DFT results

[r2SCAN] monoclinic HfO2 (P21/c), Sc on Hf's site next to Si on Hf's site, in its lowest form at each charge (remark: not checked against measurements): relaxation volume of the defect with charge -2, electron chemical potential at the VBM = 6.6 Å³, charge-state -2 relaxation volume, Fermi level pinned to the conduction band edge = 4.9 Å³